First-principles data

Calculations on SiCl₂CH₃(ads) → SiClCH₃(ads) + Cl(ads) on Si-terminated Mo₅Si₃(110) with rev-vdW-DF2 yield a TS Si···Cl distance (bond cleavage) of 2.28 Å, a transition-state imaginary-mode wavenumber with immobile slab atoms, sign dropped of 8 cm^-1, a transition-state net Bader charge of the adsorbate of -0.35 e and an E$_{ZPE}$(TS) − E$_{ZPE}$(IS) of -0.02 eV. Calculations on the reaction SiCl3N(C(CH3)(NCH3))(CH3)* → SiCl2N(C(CH3)(NCH3))(CH3)* + Cl* on Co/Si-terminated CoSi2(110) with rev-vdW-DF2 (remark: the saddle is mainly another motion than the bond's breaking) yield a TS Si···Cl distance (bond cleavage) of 2.10 Å, a transition-state imaginary-mode wavenumber with immobile slab atoms, sign dropped of 89 cm^-1, a transition-state net Bader charge of the adsorbate of -0.30 e and an E$_{ZPE}$(TS) − E$_{ZPE}$(IS) of -0.02 eV. Calculations on the reaction SiClOC(CH$_3$)(CHC(CH$_3$)(O))* → SiOC(CH$_3$)(CHC(CH$_3$)(O))* + Cl* on Sc/Si-terminated ScSi(010) (axes c < a < b) with rev-vdW-DF2 yield a TS Si···Cl distance (bond cleavage) of 2.78 Å, a transition-state imaginary-mode wavenumber with immobile slab atoms, sign dropped of 67 cm^-1, a transition-state net Bader charge of the adsorbate of -2.09 e and an E$_{ZPE}$(TS) − E$_{ZPE}$(IS) of -0.02 eV. With rev-vdW-DF2, we obtain for the reaction SiHCl3* → SiHCl2* + Cl* on Si-terminated PtSi(011) (axes b < a < c) precovered with 3.8 PF3 per nm² (1.58 nm² cell) (remark: the layer has a lower arrangement that the search missed; the barrier may be too high, as the path starts above the reactants' lowest state; the layer rearranges into a higher form than its reference, and a lower one may exist; the saddle is mainly another motion than the bond's breaking) a TS Si···Cl distance (bond cleavage) of 2.11 Å, a transition-state imaginary-mode wavenumber with immobile slab atoms, sign dropped of 104 cm^-1, a transition-state net Bader charge of the adsorbate of -0.23 e and an E$_{ZPE}$(TS) − E$_{ZPE}$(IS) of -0.02 eV. With rev-vdW-DF2, we obtain for the reaction SiH3Cl* → SiH3* + Cl* on Si-terminated IrSi(011) (axes b < a < c) precovered with 2.5 CH2CHCH2 per nm² (1.57 nm² cell) (remark: the saddle has no imaginary mode on a rigid slab; the layer rearranges into a higher form than its reference, and a lower one may exist; the saddle is mainly another motion than the bond's breaking; further bonds break past the saddle) a TS Si···Cl distance (bond cleavage) of 2.10 Å, a transition-state net Bader charge of the adsorbate of 0.01 e and an E$_{ZPE}$(TS) − E$_{ZPE}$(IS) of -0.03 eV.